Crystal, Space group, Method, Lowest Γ-point phonon frequency excluding acoustic modes (imaginary reported as negative) [cm^-1]
GaZn8Au6, "R-3, no. 148", PET-OMAD-S (machine-learned potential), 31.08
GaRhFeRu, "F-43m, no. 216", r²SCAN, 209.9